DFT results

[DFT-r2SCAN] 10H-carborundum (No. 156), under an applied pressure of 16 GPa: relative volume variation = -6.043 %
[DFT-r2SCAN] trilithium niobate (No. 139), under an applied pressure of 4.5 GPa: relative volume variation = -3.786 %
[DFT-PBEsol] ordered PbHf₀.₅Zr₀.₅O₃ (No. 1), under an applied pressure of 6 GPa: relative volume variation = -4.794 %
[DFT-HSE06] MgCdGe2As4 (I-4), at 3 GPa: relative volume variation = -4.388 %
[DFT-PBEsol] YRbS₂ (No. 166), under an applied pressure of 0.5 GPa: relative volume variation = -1.040 %
[DFT-r2SCAN] wurtzite beryllium monoxide (No. 186), under an applied pressure of 4 GPa: relative volume variation = -1.737 %
[r²SCAN+D3(BJ)] 1T-hafnium(IV) sulfide (No. 164), under an applied pressure of 1.5 GPa: relative volume variation = -3.920 %
[DFT-r2SCAN] MgCdS2 (R3m), at 1.5 GPa: relative volume variation = -2.326 %
[DFT-r2SCAN] Al₅GaP₆ (No. 115), under an applied pressure of 4 GPa: relative volume variation = -3.989 %
[DFT-HSE06] strontium monotelluride (No. 194), under an applied pressure of 1.5 GPa: relative volume variation = -3.993 %
[DFT-r2SCAN] SnCdK₂S₄ (No. 82), under an applied pressure of 2 GPa: relative volume variation = -7.546 %
[DFT-r2SCAN] CuPt-ordered GaAlAs2 (R3m), at 1 GPa: relative volume variation = -1.304 %